{"compound": "Hf2GeSiO8", "space_group": "I-4m2", "system": "nitrogen at the oxygen position (N_O) (next to 1 Si), doped with 12.5% nitrogen", "method": "vdW-DF", "net spin magnetic moment per cell [Bohr magnetons]": 1, "maximum atom-resolved spin moment [Bohr magnetons]": 0.813}
{"compound": "BaSn", "space_group": "Cmcm", "system": "(100) surface, 10.7 Å film", "method": "DFT (PBEsol)", "vacuum work function [eV]": 2.8}
{"compound": "(100) AlGaInSb3 surface", "space_group": "Imm2", "system": "6.7 Å thick", "method": "PBE+D3", "remark": "doubtful", "vacuum work function [eV]": 4.6}
{"compound": "C54 TiSi2", "space_group": "Fddd", "system": "(010) surface, 8.2 Å film", "method": "DFT (PBEsol)", "vacuum work function [eV]": 4.6, "experiment": "TiSi2 (Fddd): work function 4 eV (approximate mid-value of reported values)"}
{"compound": "Fe3MnN", "space_group": "R-3m", "method": "RPBE", "calculated Eg [eV]": 0.0}
{"compound": "(010) ZnMgO2 surface", "space_group": "Cm", "system": "6.5 Å thick", "method": "DFT (PBEsol)", "ionisation energy [eV]": 5.7}
{"compound": "Hf3C2N", "space_group": "I4/mmm", "system": "zirconium at the hafnium position (Zr_Hf) (next to 2 C and 4 N), substitution level 1/15", "method": "DFT (PBEsol)", "energy of substitution [eV]": 0.1}
{"compound": "Cd4S3Se", "space_group": "R-3m", "system": "arsenic at the sulfur position (As_S) (site 2 of 2), substitution level 1/12", "method": "DFT (PBEsol)", "energy of substitution [eV]": 1.9}